Calculated properties

With transition-state theory on HSE06-D3(BJ)//r2SCAN+rVV10 with a ωB97M-V cluster correction, we obtain for the etch step (*N)2(*NH)SiF + CF4(g) → (*N)2SiF2 + *NH(CF3) (CF4 breaking the Si-N back bond (to *NH)) on (0001) face of beta-Si3N4 bearing 6.0 fluorine atoms and 6.0 NH groups per square nanometer (simulation cell of 1.50 nm²) (remark: r2SCAN+rVV10 missed its lab check on barriers; a structure isn't fully relaxed) a base-10 logarithm of the reaction rate in s⁻¹ per unoccupied site, starting from the gaseous reactant at 1 Torr and 25 °C of -80.7, a base-10 logarithm of the reaction rate in s⁻¹ per unoccupied site, starting from the gaseous reactant at 1 Torr and 250 °C of -45.4, a base-10 logarithm of the reaction rate in s⁻¹ per unoccupied site, starting from the gaseous reactant at 1 Torr and 600 °C of -26.4, a base-10 logarithm of the first-order rate constant in s⁻¹ for reaction of the adsorbed reactant at 25 °C of -73.1 and a base-10 logarithm of the first-order rate constant in s⁻¹ for reaction of the adsorbed reactant at 250 °C of -36.9.